Computed values

| crystal | space group | theory | ρ_calc [g cm⁻³] | mean nearest-neighbor separation [angstrom] | cell length a [angstrom] | c [angstrom] | ⟨d⟩ from the Br site to its 2 NNs [angstrom] |
|---|---|---|---|---|---|---|---|
| AuCuBr₆ | R3̄ | r2SCAN | 5.701 | 2.542 | 6.578 | 17.25 | 2.556 |